Relaxed structures from a DFT study of In on Ga's site next to Zn on Ga's site in GaN (P63mc)

They can include metastable forms, forms that only their symmetry keeps from distorting, and reference structures, such as a clean host or a free molecule. Many lattices were held, and may come from another functional. Learned potentials proposed many of the starting structures, and made any amorphous part.

A supercell with the defect (76 Ga, 1 In, 78 N and 1 Zn atoms, charge -1), relaxed in r2SCAN:
156
Lattice="11.1438 -2.7574 5.1846 -1.592 -8.2721 10.3692 6.3679 -5.5148 -10.3692" pbc="T T T"
N 7.96 -6.501 -8.443
Ga 6.378 -7.342 -7.786
N 9.541 -7.357 -5.824
N 12.702 -7.357 -5.827
N 6.363 -7.35 -5.826
N 4.759 -4.603 -5.791
Ga 6.374 -9.183 -5.197
Ga 4.776 -6.437 -5.176
Ga 7.955 -6.424 -5.18
Ga 11.122 -6.431 -5.188
N 6.379 -9.185 -3.249
N 9.555 -9.193 -3.234
N 12.732 -9.193 -3.232
N 15.912 -9.191 -3.232
N 4.775 -6.439 -3.223
N 7.958 -6.444 -3.216
N 11.133 -6.435 -3.232
N 3.179 -3.68 -3.227
N 6.358 -3.673 -3.219
Ga 4.78 -10.083 -2.617
Ga 7.961 -10.109 -2.597
Ga 11.143 -10.112 -2.592
Ga 14.329 -10.109 -2.593
Ga 6.37 -7.353 -2.588
Ga 9.546 -7.356 -2.589
Ga 12.723 -7.353 -2.594
Ga 15.904 -7.353 -2.558
Ga 4.775 -4.596 -2.591
Ga 7.958 -4.594 -2.609
N 6.508 -12.946 -0.694
N 4.779 -9.961 -0.693
N 7.961 -10.107 -0.648
N 11.146 -10.11 -0.638
N 14.325 -10.109 -0.64
N 9.555 -7.353 -0.635
N 12.731 -7.353 -0.639
N 3.17 -7.324 -0.639
N 6.38 -7.328 -0.636
N 4.782 -4.6 -0.637
N 7.964 -4.59 -0.647
N 11.148 -4.6 -0.643
N 3.21 -1.865 -0.649
In 4.789 -11.957 0.021
Ga 8.009 -11.955 0.014
Ga 11.16 -11.95 0.007
Ga 14.331 -11.946 -0.007
Ga 3.174 -9.157 0.003
Ga 6.386 -9.159 0.003
Ga 9.552 -9.191 0.006
Ga 12.736 -9.189 0.002
Ga 4.778 -6.432 0.001
Ga 7.968 -6.421 -0.002
Ga 11.144 -6.436 0.002
Ga 14.323 -6.435 0.008
Ga 3.193 -3.686 0.004
Ga 6.373 -3.678 -0.004
Ga 1.621 -0.956 0.011
N 8.02 -11.917 1.929
N 14.323 -11.941 1.94
N 9.55 -3.689 1.935
N 9.55 -14.706 1.951
N 11.163 -11.948 1.957
N 3.177 -9.174 1.955
N 6.368 -9.191 1.956
N 9.557 -9.178 1.956
N 12.734 -9.187 1.954
N 1.585 -6.428 1.954
N 4.779 -6.438 1.955
N 7.961 -6.434 1.952
N 11.144 -6.431 1.953
N 3.194 -3.691 1.954
N 6.37 -3.677 1.951
N 4.718 -11.917 2.101
Zn 6.392 -12.882 2.633
Ga 9.545 -12.858 2.588
Ga 12.741 -12.868 2.594
Ga 4.77 -10.099 2.627
Ga 7.963 -10.126 2.589
Ga 11.141 -10.111 2.591
Ga 14.324 -10.106 2.594
Ga 6.371 -7.359 2.592
Ga 3.179 -7.345 2.591
Ga 9.553 -7.349 2.594
Ga 12.732 -7.35 2.597
Ga 1.589 -4.586 2.585
Ga 4.778 -4.599 2.591
Ga 7.958 -4.598 2.591
Ga 11.144 -4.591 2.588
Ga 3.17 -1.834 2.586
Ga 6.358 -1.836 2.589
N 14.198 -15.699 4.49
N 9.554 -12.866 4.549
N 12.741 -12.869 4.549
N 1.596 -10.113 4.542
N 7.961 -10.109 4.55
N 11.142 -10.109 4.547
N 3.182 -7.35 4.543
N 6.364 -7.361 4.547
N 9.551 -7.353 4.547
N 12.731 -7.343 4.549
N 1.593 -4.592 4.537
N 4.772 -4.601 4.544
N 7.939 -4.62 4.543
N 11.138 -4.592 4.536
N 6.375 -12.87 4.646
N 4.773 -10.096 4.578
Ga 12.697 -14.715 5.185
Ga 4.785 -11.957 5.18
Ga 7.951 -11.953 5.192
Ga 11.142 -11.951 5.184
Ga 3.182 -9.187 5.191
Ga 6.371 -9.197 5.194
Ga 9.547 -9.194 5.185
Ga 12.725 -9.178 5.186
Ga 1.595 -6.427 5.174
Ga 4.776 -6.437 5.182
Ga 7.952 -6.447 5.186
Ga 11.139 -6.426 5.189
Ga 3.183 -3.674 5.18
Ga 6.36 -3.68 5.183
Ga 9.528 -3.706 5.183
N 12.713 -14.71 7.138
N 11.145 -11.948 7.139
N 3.181 -9.188 7.14
N 6.37 -9.192 7.148
N 9.55 -9.192 7.139
N 1.606 -6.427 7.12
N 4.781 -6.433 7.133
N 7.958 -6.436 7.14
N 11.132 -6.441 7.139
N 7.969 -11.941 7.157
Ga 9.552 -12.869 7.775
Ga 12.74 -12.87 7.771
Ga 1.595 -10.115 7.778
Ga 4.773 -10.112 7.777
Ga 7.963 -10.11 7.784
Ga 11.142 -10.11 7.775
Ga 0.03 -7.367 7.755
Ga 3.191 -7.351 7.776
Ga 6.368 -7.354 7.777
Ga 9.551 -7.355 7.777
N 4.782 -10.112 9.73
N 7.966 -10.105 9.739
N 11.144 -10.11 9.731
N 3.225 -7.358 9.719
N 6.379 -7.351 9.725
N 9.555 -7.354 9.733
Ga 7.963 -11.952 10.356
Ga 11.147 -11.955 10.359
Ga 3.188 -9.192 10.37
Ga 6.366 -9.187 10.363
Ga 9.555 -9.19 10.38
N 11.147 -11.961 12.305
N 6.357 -9.186 12.31
N 9.555 -9.192 12.343
Ga 7.937 -10.124 12.935
